Compound	Symmetry	Method	Remark	Transverse elastic wave velocity in the polycrystal [km s⁻¹]	θD^el [K]
AuRhSb2Ta12	Pmm2, orthorhombic	SevenNet-l3i5 (machine-learned potential)	-	1.754	224.2
InIr4O14Y3	R-3m, rhombohedral	GGA-PBEsol	-	3.178	467.4
FeGe4Mn3Y2	C222, orthorhombic	SevenNet-0 (machine-learned potential)	-	2.045	267.6
CoPtSnU2	Pmc21, orthorhombic	SevenNet-0 (machine-learned potential)	doubtful: it relaxed to a cell whose proportions differ from the given one's by over 8%	1.426	178.4